With PET-OMAD-S (machine-learned potential), we obtain for tetragonal BaMgAsBr [P4/nmm, no. 129] (-2% (110) biaxial strain) a min. optical phonon freq. at Γ (imag. as negative) of 48.55 1/cm.
Calculations on rhombohedral SrMgAuAg [R3m, no. 160] with HSEsol yield a cell volume per atom of 25.1 Å³ per atom.
Calculations on tetragonal Tl4GeSb2Te [I-42m, no. 121] with PBEsol yield an E_form of 0.14 eV atom⁻¹.
With rev-vdW-DF2, we obtain for trigonal Ag3HF2 [P-3m1, no. 164] (using the Na3HF2 cell parameters) a density of states N(E) averaged over approximately E_F ± 0.2 eV of 0.098 states/eV per atom.